First-principles data

(3 3 1) fcc iridium surface [Fm-3m] by r²SCAN → specific surface energy 2.99 J/m²
MoCoGa [F-43m] by HSE → calculated Eg 0.30 eV
Bi2Se2S [Pnma], gap: HSE06 by r2SCAN with the gap of HSE06, with independent particles → absorber thickness for OD = 3 at λ = 193 nm 59 nm, film RI at 193 nm 0.93, imaginary refractive index k of the film at 193 nm 1.93
Be3WN4 [P-43m], carriers: holes by HSE → hole mass mh along the lowest-mass direction with the HSE06 hybrid functional 0.92 m0, maximum effective mass of holes over all directions with the HSE06 hybrid functional 0.92 m0, valence-band DOS effective mass md* from HSE06 1.80 m0, assured m*_DOS,h (HSE06) 1.80 m0, Nv*K* for holes (HSE06) 2.8, assured p-type complexity factor at the HSE06 level 2.8
AlIrO3 [P63/mmc], temperature: 300 by r²SCAN → maximum directional lattice thermal conductivity at 300 K from the Boltzmann transport equation with r2SCAN 155.42 W/(m·K), isotopically pure average lattice thermal conductivity at 300 K (r2SCAN, BTE) 118.36 W/(m·K), four-phonon contribution to the total scattering rate of heat-carrying phonons at 300 K (BTE, r2SCAN) 1.7 %, Λ at κ_cum/κL = 0.5 (r2SCAN phonon BTE, 300 K) 137.9 nm, lattice thermal conductivity κa at 300 K from r2SCAN BTE calculations 155.42 W/(m·K), BTE-calculated b-direction phonon thermal conductivity κph at 300 K in r2SCAN 155.42 W/(m·K)
LiBa2GaP2Se [I-4m2] by r²SCAN → net spin moment 0.00 μB per atom
ScGeSbTe4 [Pnma], temperature: 900, bands: hse06, carriers: holes, doping: 19 by perturbation theory (r2SCAN) → optical dielectric constant (AMSET input) 18.5
Li4NiGa2 [R-3m] by r2SCAN, Reuss's bound at 300 K → Reuss bulk modulus KR at 300 K (r2SCAN) 34.2 GPa